- cubic BAs(110) surface [F-43m]: r2SCAN+rVV10 surface formation energy 1.81 J/m²